Calculated properties

Crystal  Space group  Case  Method  Remark  Result
monoclinic HfO2  -  -0.75% isotropic strain within the (001) plane  GGA-PBEsol  -  largest Hf–ligand distance in the first coordination shell 2.224 Å; lattice strain perpendicular to the (001) planes 0.713 %
tetragonal Pt3Fe2Mo  #123  -2.4% isotropic strain within the (001) plane  BLYP  -  net spin moment 1.04 μ_B/atom
trigonal TeSbCl  #156  -  HSE06+D3  -  calculated E_g^dir 1.650 eV; Hill shear modulus 11.98 GPa; polycrystalline Young's modulus (Hill) 29.78 GPa; elastic stiffness constant C11 59.73 GPa; elastic stiffness constant C12 14.48 GPa; elastic stiffness constant C13 8.16 GPa
monoclinic Al3Cu4  #12  -  PET-MAD-S 1.6 (machine-learned potential)  doubtful: it relaxed to a cell whose proportions differ from the given one's by over 8%  Hill shear modulus 36.51 GPa; polycrystalline Young's modulus (Hill) 99.13 GPa; total energy with respect to the Immm structure 7.12 meV/atom; Poisson's ratio from the Hill-averaged bulk and shear moduli 0.358; longitudinal sound velocity v_l (polycrystalline) 5.159 km s⁻¹; shear sound speed (polycrystalline) 2.429 km s⁻¹
monoclinic Al2Ga3P4Sb  #8  -  r²SCAN  -  hole conductivity effective mass (directional harmonic mean) 0.295 mₑ
orthorhombic Mg2AsN3  #36  +3.38% [100]/[001] shear strain  LAK  -  threshold energy for strong absorption (10 per micrometer) 5.001 eV; optical reflectance for 589 nm light 12.56 %; 589 nm refractive index 2.098; extinction coefficient at 589 nm 0.000; 193 nm refractive index 2.526; extinction coefficient at 193 nm 0.793
rhombohedral Ni3CoMgO8  #166  +3% isotropic strain within the (11-20) plane  PET-OMAD-S (machine-learned potential)  -  volume 10.5 Å³ per atom
C14H24Si2  C2/m  -  r2SCAN+D3(BJ)  doubtful: the cell isn't fully relaxed  calculated bandgap energy 4.88 eV
orthorhombic PtCo5TaTi  #25  -  PET-OMat-S (machine-learned potential)  without LO-TO splitting  ω_max(Γ) 269 cm⁻¹
hexagonal Cu2LuYSi2  #187  -  r²SCAN  doubtful: it includes the strain energy of another functional's geometry  ΔE_f -0.71 eV per atom
triclinic C18H16Cl2N4Pd  #2  P = 1.5 GPa  EV93  doubtful  hole conductivity effective mass (directional harmonic mean) 7.067 mₑ
tetragonal AlCuFe2C  #123  -  r²SCAN  doubtful  ΔE_f 0.09 eV per atom